DFT results

1. Al$_{2}$B$_{4}$N$_{5}$P (Cm): DFT-r2SCAN (remark: doubtful: it includes the strain energy of another functional's geometry) formation energy from the elements -0.84 eV atom⁻¹
2. Ba2RuTiO6 (P4/mmm): DFT-r2SCAN (remark: doubtful) atomic volume 12.8 Å³/atom
3. COSSi$_{2}$ (Cc): DFT-PBEsol atomic volume 15.7 Å³/atom
4. Co$_{4}$GdP$_{12}$ (Im-3): PBE+U atomic volume 14.0 Å³/atom
5. Pb$_{4}$S$_{3}$Se (R-3m), -3% biaxial strain in the (0001) plane: DFT-PBEsol atomic volume 25.6 Å³/atom
6. GeSi5C6 (P3m1), on the lattice of SnSi5C6: GFN1-xTB (tight binding) elastic tensor component C$_{33}$ 412.0 GPa, elastic tensor component C$_{44}$ 111.1 GPa
7. tetragonal perovskite PTO: DFT-PBEsol calculated energy band gap 1.92 eV
8. C$_{4}$Nb$_{3}$Zr$_{3}$ (P3m1): DFT-PBEsol calculated energy band gap 0.00 eV
9. AsCo$_{2}$P (P-6m2): PET-OMat-S (machine-learned potential) Voigt–Reuss–Hill shear modulus 65.23 GPa, E$_{VRH}$ 174.5 GPa, elastic tensor component C$_{11}$ 247.2 GPa, elastic tensor component C$_{12}$ 159.1 GPa, elastic tensor component C$_{13}$ 133.0 GPa, elastic tensor component C$_{33}$ 268.1 GPa
10. HfO$_{6}$Sr$_{2}$Zr (P4/mcc): MACE-MPA-0+D3(BJ) (machine-learned potential) Γ-point frequency of the computational cell's topmost phonon branch 796.6 cm-1, relative energy vs. I4/m ordering 0.379 meV per atom
11. O$_{6}$PbSrTi$_{2}$ (Pmm2): DFT-PBEsol B$_{0}$ 127 GPa
12. CaPb$_{3}$ (Pm-3m): DFT-PBEsol (remark: doubtful) N(E) within ~0.2 eV of E$_{F}$ 0.492 states/eV per atom, average electron speed at the Fermi level 4.936 10⁵ m/s
13. O$_{6}$SnTi$_{2}$ (C222): rigid-ion Morse (force field) frequency of the lowest Γ-point optical mode (negative values denote imaginary frequencies) 19.41 cm-1
14. In$_{4}$S$_{2}$SeTe (P3m1): PBE+D3(BJ) lattice parameter along the a axis 4.036 Å, c-axis length 16.57 Å, crystallographic density D$_{x}$ 5.186 g/cc, mean nearest-neighbour distance 2.649 Å
15. CGe$_{11}$ (P3m1), +0.8% biaxial strain in the (0001) plane: GFN1-xTB (tight binding) calculated energy band gap 0.00 eV
16. Si$_{3}$Sn (P3m1): GFN1-xTB (tight binding) (remark: without LO-TO splitting) highest phonon wavenumber at q = 0 (without LO–TO splitting) 448 cm-1
17. O$_{8}$Ta$_{3}$W (Pmmm), -1.6% uniaxial strain along [100]: DFT-PBE atomic volume 11.8 Å³/atom
18. BPO4 (P1), -3% biaxial strain in the (001) plane, other dimensions held: DFT-PBEsol calculated energy band gap 5.59 eV
19. vanadium pentasulfide (V$_{2}$S$_{5}$) (Cmmm): DFT-r2SCAN N(E) within ~0.2 eV of E$_{F}$ 0.415 states/eV per atom, spin polarisation near the Fermi level 39.07 %, maximum spin magnetic moment on a single atom 1.066 μ_B
20. fluorite-type CoSi2 (Fm-3m): optB86b-vdW frequency of the lowest Γ-point optical mode (negative values denote imaginary frequencies) 329.1 cm-1
21. LiFeS2 (P-3m1): DFT (LDA) N(E) within ~0.2 eV of E$_{F}$ 0.869 states/eV per atom, average electron speed at the Fermi level 1.368 10⁵ m/s, spin polarisation near the Fermi level -83.96 %, maximum spin magnetic moment on a single atom 0.854 μ_B
22. Cr$_{2}$Hf$_{2}$N$_{5}$Nb (R3m): DFT (LDA) formation energy from the elements -1.40 eV atom⁻¹
23. Ti2Fe4PbC (R-3m): DFT-PBE total magnetic moment per atom 0.40 Bohr magnetons per atom
24. MgCu2Se2 (P-4m2): DFT-PBE formation energy from the elements -0.47 eV atom⁻¹